Simulation summary

TM predicts that the point defect Au<sub>Cu</sub> in orthorhombic Al<sub>4</sub>CuPdY<sub>2</sub> (space group No. 38) (1-in-4 replacement) (remark: doubtful: it includes the strain energy of another functional's geometry) has a ΔE<sub>sub</sub> of -0.81 eV.

PBEsol predicts that the point defect Cu<sub>Zn</sub> in cubic Sn<sub>2</sub>Zn (space group No. 225) (1-in-8 replacement) has a ΔE<sub>sub</sub> of -0.20 eV.

r2SCAN+SOC gives As substituting for Sn in Ba2Sr3Ga5Sn (space group P-6m2) (1 in 4) (remark: doubtful: it includes the strain energy of another functional's geometry) a ΔE<sub>sub</sub> of -0.72 eV.

r²SCAN predicts that the point defect Ta<sub>Zr</sub> (site 1 of 2) in trigonal Hf<sub>3</sub>Se<sub>6</sub>Te<sub>4</sub>Zr<sub>2</sub> (space group No. 156) (1-in-6 replacement) (remark: doubtful: it includes the strain energy of another functional's geometry) has a ΔE<sub>sub</sub> of 2.30 eV.

r²SCAN gives the point defect C<sub>N</sub> in c-BN (1-in-27 replacement) a ΔE<sub>sub</sub> of 4.72 eV.

r²SCAN predicts that the point defect Au<sub>Pt</sub> (site 1 of 2) in cubic Al<sub>16</sub>Pt<sub>7</sub>Ti<sub>6</sub> (space group No. 225) (1-in-7 replacement) has a ΔE<sub>sub</sub> of 2.04 eV.

SOGGA predicts that Mg substituting for Cu in CuHg2GaTe4 (space group I-4) (1 in 5) (remark: doubtful) has a ΔE<sub>sub</sub> of -0.83 eV.

rSCAN predicts that the point defect As<sub>Si</sub> in trigonal Ag<sub>3</sub>GeSi<sub>2</sub>Y<sub>3</sub> (space group No. 157) (1-in-6 replacement) (remark: doubtful: it includes the strain energy of another functional's geometry) has a ΔE<sub>sub</sub> of -0.93 eV.

r²SCAN predicts that a B atom occupying a Cu lattice site in chalcopyrite CuInS<sub>2</sub> (1 in 8) (remark: doubtful) has a ΔE<sub>sub</sub> of 2.99 eV.

r2SCAN+rVV10 gives the point defect Ge<sub>Ni</sub> in orthorhombic MgNi<sub>2</sub>O<sub>4</sub> (space group No. 63) (1-in-12 replacement) (remark: doubtful: it includes the strain energy of another functional's geometry) a ΔE<sub>sub</sub> of -2.62 eV.

r²SCAN predicts that the point defect Re<sub>Ta</sub> in cubic Co<sub>2</sub>Ta (space group No. 227) (1-in-8 replacement) (remark: doubtful: it includes the strain energy of another functional's geometry) has a ΔE<sub>sub</sub> of 0.23 eV.

r²SCAN predicts that the point defect Se<sub>S</sub> (site 3 of 3) in orthorhombic AgBHg<sub>2</sub>S<sub>4</sub> (space group No. 31) (1-in-16 replacement) has a ΔE<sub>sub</sub> of 0.19 eV.

MACE-MPA-0 (machine-learned potential) gives the point defect Al<sub>V</sub> in A15 AuV<sub>3</sub> (1-in-24 replacement) a ΔE<sub>sub</sub> of -0.29 eV.

SCAN+rVV10 predicts that the point defect Cl<sub>Se</sub> (next to 1 Hg and 3 Mg) in orthorhombic HgMgSe<sub>2</sub> (space group No. 31) (1-in-16 replacement) (remark: doubtful: it includes the strain energy of another functional's geometry) has a ΔE<sub>sub</sub> of -0.20 eV.

TM predicts that Ru substituting for Rh (site 2 of 2) in HfNbRh6 (space group P-6m2) (1 in 18) (remark: doubtful: it includes the strain energy of another functional's geometry) has a ΔE<sub>sub</sub> of 0.65 eV.

LDA gives the point defect Li<sub>Zn</sub> in B2 YbZn (space group No. 221) (1-in-16 replacement) (remark: doubtful: it includes the strain energy of another functional's geometry) a ΔE<sub>sub</sub> of 0.85 eV.